Computed values

Q: What does BEEF-vdW give for LiPAsN (No. 24)?
A: The effective mass of electrons is 0.42 m0.

Q: What does MACE-MPA-0+D3(BJ) (machine-learned potential) give for Al2SnSi3O11 (No. 1)?
A: The average volume per atom is 14 A^3/atom.

Q: What does LDA give for defect chalcopyrite HgGa2Se4 (I-4) (+3% uniaxial strain along [001])?
A: The effective mass of electrons is 0.10 m0.

Task: estimate the HSE06 result for Cd2SeTe (No. 156) ((11-20)-plane biaxial strain: +1%).
Answer: theoretical smallest direct gap 0.945 eV, E_strain 1.106 meV per atom and mean in-plane stress (negative in compression) 0.671 GPa

Q: What does MS1 give for ScInTeS5 (P1) (on the lattice of InGaTeS5)?
A: The theoretical VBM–CBM gap is 1.8 eV.

Q: What does r2SCAN give for Rh5Sn3 (No. 65) ((001)-plane biaxial strain: -3.6%)?
A: The density of states within about 0.2 eV of the Fermi energy is 0.608 states/eV per atom and the mean in-plane stress (negative in compression) is -12.13 GPa.

Task: estimate the PBEsol+DMFT result for Sr2VSe4 (No. 139).
Answer: theoretical VBM–CBM gap 0.0 eV

Q: What does EAM (force field) give for AuAg (No. 221)?
A: The average volume per atom is 17 A^3/atom.

Q: What does CHGNet 0.3.0 (machine-learned potential) give for SiC2N4 (Pn-3m) (+3% biaxial strain in the (001) plane)?
A: The average volume per atom is 21 A^3/atom.

Q: What does HSE06 give for VSn3S4Te4 (No. 5)?
A: The largest local magnetic moment (spin contribution) is 1.684 μ_B.

Q: What does HSE06+BSE give for Mg7MnO8 (P4/mmm) (+0.5% uniaxial strain along [110])?
A: The ground-state direct-exciton binding energy is 0.852 eV, the optical reflectance for 589 nm light is 7.768 % and the refractive index at 589 nm is 1.773.

Task: estimate the PBEsol result for WMoCr2C2 (No. 6).
Answer: bulk modulus B0 314 GPa

Q: What does r2SCAN give for Cu2HgSnS4 (I-42m)?
A: The formation enthalpy is -0.4 eV per atom.

Q: What does PBEsol give for Na2UO3 (No. 12)?
A: The density is 6.553 g/cc, the mean nearest-neighbor separation is 2.305 Å, the a is 5.961 Å, the unit-cell parameter b is 10.21 Å, the c lattice constant is 5.894 Å and the cell angle beta (conventional cell) is 110.2 °.

Task: estimate the r2SCAN+SOC result for CaAu2Sn7 (No. 139) (+2.25% strain along [001], no Poisson relaxation).
Answer: theoretical VBM–CBM gap 0.0 eV

Q: What does r2SCAN give for LiOsBi2O6 (No. 146)?
A: The effective mass of electrons is 1.86 m0.

Task: estimate the PET-OMat-S (machine-learned potential) result for ScGaAl2As4 (No. 12).
Answer: average volume per atom 20 A^3/atom

Task: estimate the r2SCAN result for TiSb3P (Pm) (+3% uniaxial strain along [010]).
Answer: density of states within about 0.2 eV of the Fermi energy 0.650 states/eV per atom, E_strain 3.551 meV per atom and uniaxial stress (+ tensile, − compressive) 0.361 GPa

Q: What does Stillinger-Weber (force field) give for CdHg3S3Te (No. 160)?
A: The G_VRH is 23.70 GPa, the Hill Young's modulus EH is 62.73 GPa, the elastic constant C11 is 92.99 GPa, the elastic constant C12 is 42.65 GPa, the elastic constant C13 is 40.78 GPa and the elastic constant C33 is 98.71 GPa.

Q: What does rev-vdW-DF2 give for Au2CuSn (Fm-3m) (at 4 GPa)?
A: The average volume per atom is 18 A^3/atom.

Q: What does PBEsol give for Cd2Hg2SeTe3 (No. 1)?
A: The formation enthalpy is -0.3 eV per atom.

Q: What does MEAM (force field) give for CoNi3 (No. 139)?
A: The elastic constant C44 is 128.7 GPa, the νH is 0.293, the polycrystalline longitudinal sound velocity is 6.009 km s⁻¹, the transverse wave speed cT in a polycrystalline solid is 3.253 km s⁻¹ and the Debye temperature derived from elastic moduli is 486.1 K.

Q: What does r2SCAN0+SOC give for AuScBrI3 (No. 1)?
A: The theoretical smallest direct gap is 4.095 eV.

Q: What does PBEsol give for Y6AsP4Bi (C2/m) (-0.8% uniaxial strain along [001])?
A: The theoretical VBM–CBM gap is 0.0 eV.